Calculated properties

Task: estimate the LAK on r2SCAN geometries result for an In atom (bonded to 5 O; 3.11 Å from the defect) at interstitial H (charge -1; as H on metal; nearest metals Zn at 1.6 Å, Zn at 1.8 Å, Ga at 2.8 Å, Ga at 3.0 Å and In at 3.1 Å) in amorphous InGaZnO4 quenched at 3 K/ps (remark: such values missed their lab check, which had only other elements; a learned potential made the glass; usually not the lowest form at this charge; the sign means little, as η is near 1).
Answer: quadrupole coupling C_Q of ¹¹⁵In -218 MHz